Calculated properties

HSE06-D3(BJ)//r²SCAN+rVV10 run on p(2×2) asymmetric-dimer structure of clean Si(100), reaction Si3H8 → SiH2(SiH3)* + SiH3*, 1.18 nm² cell (remark: r2SCAN+rVV10 missed its lab check on barriers; a higher saddle may lie on the way; a lower path may exist; an unconfirmed saddle) finished: Ea from the adsorbed state = 0.55 eV, ΔETS (vs. separated reactants) = -0.49 eV
HSE06 run on β-Ga2O3, Te-on-O substitution, on the O site with 3 Ga neighbours at a mean 1.91 Å, net spin 1 μB at charge +3 and 0 μB at charge +2 (remark: one charge is never the lowest (negative U); such barriers missed their lab check, and real ones can be far lower) finished: classical barrier for electron capture at charge state +3 (configuration-coordinate diagram) = 0.63 eV, Eb (Marcus), electron capture, q = +3 = 0.57 eV
HSE06 run on polar orthorhombic Hf0.5Zr0.5O2 (space group 29) with cation-site Fe at 18.8% and compensating O vacancies on 4.69% of the O sublattice, stress-free, one quasi-random Hf13Zr13Fe6O61 cell, single domain, axis 1 the long one and 3 along the polarization as counted from fluorite (remark: not checked against measurements; an electronic state is unsure) finished: piezoelectric modulus e33 = -1.27 C/m², piezoelectric modulus e31 = -1.43 C/m², piezoelectric modulus e32 = -1.21 C/m², piezoelectric modulus e15 = -0.18 C/m², piezoelectric modulus e24 = 0.56 C/m²
rev-vdW-DF2//r²SCAN+rVV10 run on H-covered W(110) at a coverage of 4.7 H atoms/nm², starting from the clean surface, reaction 1/2 H2(g) → H(surface), 0.85 nm² cell (remark: r2SCAN+rVV10 missed its lab check) finished: mean reaction energy between zero coverage and this coverage = -0.73 eV, coverage-averaged reaction energy, 3.5 nm⁻² → this coverage = -0.70 eV